DFT results

vacancy-compensated La-doped ZrO2 (monoclinic, P21/c) with 6.25% La on cation sites and 1.56% vacancies on O sites, fully relaxed, single Zr30La2O63 SQS / PBEsol (remark: not checked against measurements) / shortest lattice parameter of the pseudocubic cell: 5.151 Å / length of the middle pseudocubic axis: 5.250 Å / max(a_pc, b_pc, c_pc): 5.308 Å